Compound; Symmetry; Theory; Effective valence band density of states (300 K) [cm^-3]; Energy separation to the next valence band of the same spin [eV]; Splitting between the highest spin-up and highest spin-down valence states [eV]
Yb2Cu(SO4)2(TeO3)2; P-1; r²SCAN; 1.4e+21; 0.60; 0.26